DFT results

## cubic Cu₆YO₈ (space group Fm3̄m), neutral yttrium vacancy (VY), 60-atom cell, from the pure elements
hybrid DFT (HSE06) results
remark: doubtful: it includes the strain energy of another functional's geometry
ΔE_f: 12.66 eV

## triclinic Zr₄CN₃ (space group P1̄), neutral carbon antisite on the nitrogen site (CN) (site 3 of 3), 32-atom cell, from the pure elements
BEEF-vdW results
remark: doubtful: it includes the strain energy of another functional's geometry
ΔE_f: 1.29 eV

## trigonal Nb₆C₅N (space group P3̄1m), neutral interstitial carbon (Cᵢ), 36-atom cell, from the pure elements
optB88-vdW results
remark: doubtful: it includes the strain energy of another functional's geometry
ΔE_f: 4.05 eV

## monoclinic BiLa₄As₂Te (space group P2/m), neutral bismuth vacancy (VBi), 32-atom cell, from the pure elements
BEEF-vdW results
remark: doubtful: it includes the strain energy of another functional's geometry
ΔE_f: 2.77 eV

## MgPt6Sn (space group P4/mmm), neutral Pt vacancy (next to 4 Mg and 8 Pt), 32-atom cell, from the pure elements
r²SCAN+rVV10 results
ΔE_f: 2.25 eV

## monoclinic Ga₅In₃P₇As (space group Cm), neutral phosphorus antisite on the gallium site (PGa) (site 2 of 5), 32-atom cell, from the pure elements
hybrid DFT (HSE06) results
remark: doubtful: it includes the strain energy of another functional's geometry
ΔE_f: 2.81 eV

## trigonal Zn₂Pd₂SrBa (space group P3̄m1), neutral strontium antisite on the barium site (SrBa), 24-atom cell, from the pure elements
DFT (PBEsol) results
ΔE_f: -0.08 eV

## rhombohedral Al₃InAs₃Sb (space group R3m), neutral interstitial arsenic (Asᵢ), 32-atom cell, from the pure elements
DFT (r2SCAN) results
ΔE_f: 3.18 eV

## trigonal Pt₄HfSe₁₀ (space group P3̄m1), neutral platinum vacancy (VPt) (site 1 of 2), 45-atom cell, from the pure elements
r²SCAN+D3(BJ) results
ΔE_f: 3.56 eV

## Ga3Al5P8 (space group Amm2), neutral H interstitial, 32-atom cell, from the pure elements
WC results
remark: doubtful: it includes the strain energy of another functional's geometry
ΔE_f: 1.66 eV

## ZrF₄, neutral fluorine vacancy (VF) in a sheet, 40-atom cell, Zr-rich
optB88-vdW results
remark: doubtful: it includes the strain energy of another functional's geometry
ΔE_f: 1.24 eV

## rhombohedral AuCoRh₂La₆ (space group R3), neutral rhodium vacancy (VRh) (next to 1 Au and 6 La), 30-atom cell, from the pure elements
DFT (r2SCAN) results
ΔE_f: 1.71 eV

## orthorhombic SnClBr (space group Pnma), neutral interstitial chlorine (Clᵢ), 24-atom cell, from the pure elements
MACE-MPA-0 (machine-learned potential) results
remark: doubtful: it includes the strain energy of another functional's geometry
ΔE_f: 0.82 eV

## hexagonal GaNi₂Ca (space group P6₃/mmc), neutral nickel vacancy (VNi), 32-atom cell, from the pure elements
SCAN+rVV10 results
remark: doubtful: it includes the strain energy of another functional's geometry
ΔE_f: 0.83 eV

## orthorhombic Zr₃Hf (space group Pmm2), neutral carbon interstitial (Cᵢ), 32-atom cell, Zr-rich
r²SCAN+SOC results
remark: doubtful: it includes the strain energy of another functional's geometry
ΔE_f: -2.04 eV

## trigonal Fe₂ScBa₃O₉ (space group P3̄m1), neutral scandium antisite on the barium site (ScBa) (site 2 of 2), 30-atom cell, from the pure elements
DFT (r2SCAN) results
ΔE_f: -1.66 eV

## monoclinic Sr₄P₂ClBr (space group P2/m), neutral phosphorus vacancy (VP) (site 2 of 2), 32-atom cell, from the pure elements
SevenNet-l3i5 (machine-learned potential) results
ΔE_f: 3.24 eV

## In4P2AsSb (space group P-4m2), neutral P-on-Sb antisite, 32-atom cell, from the pure elements
optB88-vdW results
remark: doubtful: it includes the strain energy of another functional's geometry
ΔE_f: -0.57 eV

## Mg3Zn3S5Se (space group Cm), neutral Zn vacancy (site 1 of 2), 36-atom cell, from the pure elements
vdW-DF-cx results
remark: doubtful: it includes the strain energy of another functional's geometry
ΔE_f: 4.28 eV

## tetragonal Pt₄Mo₅ (space group I4/mmm), neutral platinum vacancy (VPt), 27-atom cell, Mo-rich
SG4 results
remark: doubtful: it includes the strain energy of another functional's geometry
ΔE_f: 3.18 eV

## orthorhombic CrInCuS₄ (space group Imma), neutral interstitial chromium (Crᵢ), 28-atom cell, from the pure elements
hybrid DFT (HSE06) results
remark: doubtful: it includes the strain energy of another functional's geometry
ΔE_f: -3.23 eV

## cubic PtGeTe (space group P2₁3), neutral interstitial germanium (Geᵢ), 24-atom cell, from the pure elements
DFT (r2SCAN) results
ΔE_f: 3.52 eV

## In2Ga4P3Sb3 (space group P3m1), neutral Sb-on-In antisite (next to 3 P and 1 Sb), 48-atom cell, from the pure elements
MACE-MPA-0 (machine-learned potential) results
ΔE_f: 1.16 eV

## Y2Pd4GaSn3 (space group P-4m2), neutral Sn vacancy (5-fold site), 30-atom cell, from the pure elements
hybrid DFT (HSE06) results
remark: doubtful: it includes the strain energy of another functional's geometry
ΔE_f: 1.87 eV

## trigonal Hf₂Se₃ (space group P3̄1c), neutral interstitial hafnium (Hfᵢ), 40-atom cell, Hf-rich
DFT (r2SCAN) results
ΔE_f: 1.13 eV

## La3SnSb2 (space group Immm), neutral O interstitial, 30-atom cell, from the pure elements
MACE-MPA-0 (machine-learned potential) results
ΔE_f: -3.86 eV

## TiSi3TaC5 (space group P3m1), neutral Ti vacancy, 40-atom cell, from the pure elements
MACE-MPA-0 (machine-learned potential) results
ΔE_f: 5.21 eV

## monoclinic Pb₃Mg₂S₄Se (space group C2/m), neutral magnesium vacancy (VMg), 30-atom cell, from the pure elements
PBEsol+D3(BJ) results
remark: doubtful: it includes the strain energy of another functional's geometry
ΔE_f: 3.97 eV

## Ir3In7 (space group Im-3m), neutral In interstitial, 40-atom cell, Ir-rich
AM05 results
remark: doubtful: it includes the strain energy of another functional's geometry
ΔE_f: 1.42 eV

## tetragonal Mg₂BaP₂ (space group I4/mmm), neutral barium vacancy (VBa), 45-atom cell, from the pure elements
DFT (PBEsol) results
ΔE_f: 4.56 eV

## rhombohedral In₄SnMgSe₈ (space group R3m), neutral magnesium antisite on the indium site (MgIn) (4-fold site), 28-atom cell, from the pure elements
optPBE-vdW results
remark: doubtful: it includes the strain energy of another functional's geometry
ΔE_f: -1.78 eV

## Au4AgCu2Sn5 (space group P3m1), neutral Au vacancy (site 4 of 4), 36-atom cell, from the pure elements
MACE-MPA-0 (machine-learned potential) results
ΔE_f: 0.77 eV